- SnCdO2 in P4/nmm, #129, at 1 GPa: rVV10 m_h* (harmonic average over directions) 0.848 m_e
- MgKCsSe2 in P-4m2, #115, at 1.5 GPa: r2SCAN (remark: doubtful) m_h* (harmonic average over directions) 1.386 m_e
- TiHfLaKO6 in F-43m, #216: r2SCAN (remark: doubtful) m_h* (harmonic average over directions) 1.310 m_e
- B1 zinc monoxide, -1.6% biaxial strain in the (001) plane: GLLB-SC (remark: doubtful) m_h* (harmonic average over directions) 0.792 m_e; vs experiment: unstrained ZnO (wurtzite, P63mc): hole mass 0.59 m_e (single value)
- CdSn2GeO4 in Cm: optB88-vdW (remark: doubtful) m_h* (harmonic average over directions) 1.663 m_e
- AlGa4P5 in Imm2, #44, -2.4% biaxial strain in the (001) plane: revPBE+D3(BJ) m_h* (harmonic average over directions) 0.244 m_e
- InScSi2O7 in C2, #5: PBEsol m_h* (harmonic average over directions) 2.216 m_e
- θ-Al2O3 in C2/m, -1.6% uniaxial strain along [010]: BLYP+D3(BJ) m_h* (harmonic average over directions) 3.485 m_e
- SnHfPb2O6 in P4/mmm, #123: PBE (remark: doubtful) m_h* (harmonic average over directions) 0.490 m_e
- PbCdTe2 in P3m1, #156: r²SCAN+D3(BJ) m_h* (harmonic average over directions) 0.455 m_e
- MoWS3Se in P3m1, #156, -1% biaxial strain in the (0001) plane: GFN1-xTB (tight binding) m_h* (harmonic average over directions) 0.734 m_e, strain energy E_s 2.286 meV/atom, average in-plane stress (σ_xx + σ_yy)/2 (tensile > 0) -2.109 GPa
- WMoS4 in P-6m2, +2.4% biaxial strain in the (0001) plane: vdW-DF m_h* (harmonic average over directions) 0.747 m_e, strain energy E_s 17.09 meV/atom, average in-plane stress (σ_xx + σ_yy)/2 (tensile > 0) 5.558 GPa